DFT results

AgCu2SbS4 in I-42m, (101) surface by r2SCAN meta-GGA -> surface energy 0.3 J/m²
B8O in Cm, (11-1) face by r2SCAN meta-GGA (remark: may be polar) -> surface energy 2.7 J/m²
C6Te2F12 in P2_1/c, (100) face by r2SCAN meta-GGA -> surface energy 0.0 J/m²
NaMn3S6 in P-3m1, (0001) face by r2SCAN meta-GGA -> surface energy 0.0 J/m²
BaGe4O9 in P321, (02-21) face by r2SCAN meta-GGA -> surface energy 1.1 J/m²
LaYMn4Si4 in P4/mmm, (104) face by r2SCAN meta-GGA -> surface energy 1.4 J/m²
2H-BaNiO3 in P63/mmc, (10-10) surface, no spin by r2SCAN+U -> surface energy 0.7 J/m²
Ca2Pd2Bi in Fdd2, (111) face by r2SCAN meta-GGA -> surface energy 0.8 J/m²
LiBaYTe3 in Cmcm, (010) face by r2SCAN meta-GGA -> surface energy 0.5 J/m²
ScCrC2 in Pmmn, (021) surface by r2SCAN meta-GGA -> surface energy 2.2 J/m²
Sc2Rh3In in P-3m1, (0001) face by r2SCAN meta-GGA -> surface energy 1.9 J/m²
ZnAl2O4 in R-3, (02-21) face by r2SCAN meta-GGA -> surface energy 1.6 J/m²
SrSn3Se4 in Pm, (001) face by r2SCAN+rVV10 -> surface energy 0.5 J/m²
LaAgMg2F8 in I4/mmm, (212) face by r2SCAN meta-GGA (remark: perhaps lowered by a distortion) -> surface energy 0.2 J/m²
TiNi6Ga in P4/mmm, (111) face, spin-restricted by GGA-PBEsol -> surface energy 2.6 J/m²
Bi3In5O12 in Ia-3d, (110) face by r2SCAN meta-GGA -> surface energy 0.9 J/m²
ZrTe5 in Cmcm, (041) surface by r2SCAN+rVV10 -> surface energy 0.2 J/m²
ordered PdIn0.5Al0.5 in Fm-3m, (100) face by r2SCAN meta-GGA -> surface energy 1.4 J/m²
Sc6InS3 in P2_1/m, (10-2) face by r2SCAN meta-GGA -> surface energy 1.0 J/m²
Pb3GeO8 in Immm, (011) face by r2SCAN meta-GGA -> surface energy 0.9 J/m²
Cu2ZnGeTe2S2 in C2, (31-1) face by r2SCAN meta-GGA (remark: may be polar) -> surface energy 0.4 J/m²
Ag2CrCl6 in P-1, (01-2) surface by r2SCAN+rVV10 -> surface energy 0.3 J/m²
YTa2N4 in Cmcm, (131) face by r2SCAN meta-GGA -> surface energy 1.7 J/m²
Ti3N2 in R-3c, (11-23) face by GGA-PBEsol -> surface energy 2.4 J/m²
La5SbTe4 in I4/m, (310) face by r2SCAN+rVV10 -> surface energy 0.6 J/m²
Ca4YO(BO3)3 in Cm, (010) surface by r2SCAN+rVV10 -> surface energy 2.4 J/m²
CoRu3 in P6_3/mmc, (0001) face, spin-restricted by DFT-LDA -> surface energy 3.1 J/m²
LiRhSnO4 in Imma, (011) surface by r2SCAN meta-GGA -> surface energy 1.0 J/m²
Hf2Ni2Si3 in C2/m, (100) face, spin-restricted by r2SCAN meta-GGA -> surface energy 1.5 J/m²
10H-SiC in P3m1, (10-11) face by r2SCAN meta-GGA (remark: may be polar) -> surface energy 3.4 J/m² [measured: SiC (phase not stated): mean surface energy 2.8 J/m² (ceramic)]
AuGaSe2 in I-42d, (101) surface by r2SCAN+rVV10 -> surface energy 0.3 J/m²
TiPd2Al3 in P4/mmm, (001) face by r2SCAN meta-GGA -> surface energy 2.0 J/m²